Computed values

With RPBE on rescaled r²SCAN geometries, we obtain for one C atom captured by the Si monovacancy in Ti5Si3 (space group P6_3/mcm) (remark: not checked against measurements) a log₁₀ cv for 50% C trapping at 100 °C (cv in vacancies per host atom) of -4.4, a log₁₀ cv for 50% C trapping at 400 °C (cv in vacancies per host atom) of -3.0 and a log₁₀ cv for 50% C trapping at 800 °C (cv in vacancies per host atom) of -2.3.
With optB88-vdW on rev-vdW-DF2 geometries, we obtain for an ordered monolayer of the carboxylic acid C7HF5O2 (R-COOH → RCOO* + ½ H2, R = pentafluorophenyl) on clean Ta(110) (3.26 molecules per nm², 2 per cell) (remark: not checked against measurements; a carboxylate has bent over, and binds through its carbon too) a reaction energy per molecule relative to the uncoated surface and gas-phase molecules (negative = favorable) of -4.29 eV.
Calculations on the hydroxylated (111) face of MgO carrying 13.1 bridge-bonded OH groups per square nanometer, onto which 4.4 HCl per square nanometer have been adsorbed (0.92 nm² cell) with HSE06//r²SCAN+rVV10 (remark: a rebuilt layer, which a real surface needn't reach) yield a highest occupied state of the slab's upper half relative to the vacuum level of -7.94 eV.
With RPBE ΔSCF on r²SCAN+rVV10 geometries, we obtain for a surface Rh atom (bonded to H and 9 Rh, and to C of the adsorbate; 0.1 Å above the adsorbate-free surface's top heavy atom) beside the adsorbed product of the step AlMe3 → AlMe2* + Me* on clean Rh(111) (coverage 1.01 per nm²) (remark: its lab check passed, but had no case like this; the product may have lower forms) a BE(Rh 3d5/2) relative to the Fermi edge with single-line experimental calibration of 307.04 eV and an EB(Rh 3d5/2) − EB(substrate Rh 3d5/2) of -0.18 eV.
Calculations on a surface Al atom (bonded to 3 N, and to N of the adsorbate; level with the adsorbate-free surface's top heavy atom; one of 2 alike) beside reacted HfCp(NMe2)3 (split into C9H17HfN2 (on Al and N) and C2H6N (on Al)) on pristine AlN(10-10) (coverage 0.59 per nm²) with PBEsol ΔSCF on r²SCAN+rVV10 geometries (remark: its lab check passed, but had no case like this; its calibration, in a metal, may not carry over; other products may be lower) yield an Al 2p3/2 binding energy (referenced to the vacuum level of the adsorbate-free surface, calibrated to one measured line) of 78.06 eV.
Calculations on the reaction Si-N + H2 → Si-H + H-N of one molecule with one Si-N bond in amorphous Si4O5N2 (at one 1.71 Å bond picked as typical, with the attacked Si bonded to 1 O and 3 N, and the leaving N to 3 Si at angles of 113° and 119° to the bond) with transition-state theory on r²SCAN+rVV10 (remark: not checked against measurements; a learned potential made the glass; the attacked bond doesn't fully break; no tunnelling or back reaction) yield a log10 of the frequency factor in s⁻¹ at 25 °C, zero-point term included of 10.8, a base-10 logarithm of the unimolecular rate constant in s⁻¹ for reaction of the pre-reactive complex at 400 °C of -9.3, a log10(r/s⁻¹) for the per-bond rate r at 400 °C and an equilibrium gas pressure of 1 bar of -13.6, a log10 of the frequency factor in s⁻¹ at 400 °C, zero-point term included of 10.7, a base-10 logarithm of the unimolecular rate constant in s⁻¹ for reaction of the pre-reactive complex at 900 °C of -0.9 and a log10(r/s⁻¹) for the per-bond rate r at 900 °C and an equilibrium gas pressure of 1 bar of -5.1.
Calculations on defect complex of an oxygen vacancy and an added nitrogen atom near the a-SiO2/a-InGaZnO4 heterointerface (model 2) (0.5 Å into the amorphous InGaZnO4 from interface 1) with HSE06 (remark: one site in one model) yield a net spin moment of the cell at charge +4 of 1 μB, a nearest-neighbor distance of the N atom, to O, charge state +4 of 1.286 Å, an IAO charge of the N atom, charge state +4 of 0.11 e and a Hirshfeld spin on the main spin-bearing atom, N, q = +4 of 0.48 μB.
With r²SCAN+rVV10//rev-vdW-DF2, we obtain for HI(a) → H(a) + I(a) on the Mo(110) surface predosed with chlorine to a coverage of 8.9 atoms/nm² (1.12 nm² cell) (remark: not checked against measurements; the layer rearranges into a higher form than its reference, and a lower one may exist) a ΔrE for separately adsorbed species of -1.01 eV.